Simulation summary

At the PBE level, K2CuF4 (potassium tetrafluorocuprate(II)) (C2/m, No. 12) shows a ⟨d⟩ from the Cu site to its 2 NNs of 1.883 Å.